First-principles data

| formula | symmetry | case | measured | functional | remark | result |
|---|---|---|---|---|---|---|
| HgZnSe2 | Cm | +1.5% uniaxial strain along [11-20] | - | PET-MAD-S 1.6 (machine-learned potential) | - | E_strain 0.858 meV atom⁻¹; longitudinal stress in uniaxial tension (+) or compression (−) 0.709 GPa |
| LaAgSe | P4/nmm | - | - | r2SCAN | - | D(E) averaged from about 0.2 eV below to about 0.2 eV above EF 0.163 states/eV per atom |
| TiWNi2Si4 | P2/m | - | - | PET-OMat-S (machine-learned potential) | - | formation energy per atom -0.3 eV per atom |
| GdWO4 | Cmmm | - | - | MACE-MPA-0 (machine-learned potential) | - | lowest zone-center optical phonon frequency (negative if imaginary) 74.19 1/cm |
| Cr2Te2BrI | Pmm2 | no spin | - | LDA | - | D(E) averaged from about 0.4 eV below to about 0.4 eV above EF 1.669 states/eV per atom |
| W3Ti2Si2C7 | R3m | at 3 GPa | - | PET-OMAD-S (machine-learned potential) | - | cell volume per atom 12 Å^3/atom |
| CuCr2S4 | Fd-3m | started as I41/amd | saturation moment per atom 0.654 μB (spinel, 4 K) | HSEsol | - | total magnetic moment per atom 0.7 Bohr magnetons per atom |
| Ni3Te4 | R-3m | - | - | r2SCAN | - | D(E) averaged from about 0.2 eV below to about 0.2 eV above EF 0.674 states/eV per atom |
| Ti2Cl3Br3 | Amm2 | - | - | vdW-DF3-opt1 | doubtful: it includes the strain energy of another functional's geometry | formation energy per atom -1.7 eV per atom |
| C18H12F4 | P-1 | - | - | rVV10 | doubtful: the cell isn't fully relaxed | CBM effective mass 1.82 m_0 |
| C6H18B3Cl6N3Pb3 | R3c | - | - | rVV10 | - | CBM effective mass 0.98 m_0 |
| Zr3Se2Te4 | P-3m1 | - | - | HSEsol+SOC | - | D(E) averaged from about 0.2 eV below to about 0.2 eV above EF 0.217 states/eV per atom |
| Fe8Co3Pt2Ni3 | Amm2 | -1.6% biaxial strain in the (100) plane | - | PBEsol | - | theoretical bandgap 0.0 eV |
| TiFe2Al | P4/mmm | - | - | r2SCAN | - | lowest zone-center optical phonon frequency (negative if imaginary) 202.1 1/cm |
| Sc2CuAgO4 | P-6m2 | - | - | r2SCAN | - | CBM effective mass 0.85 m_0 |
| In4GaP4As | I-4m2 | - | - | MACE-MPA-0 (machine-learned potential) | - | Hill shear modulus 28.40 GPa; aggregate Young's modulus Y (VRH) 74.48 GPa; c11 109.0 GPa; c12 31.40 GPa; c13 54.25 GPa; c33 94.90 GPa |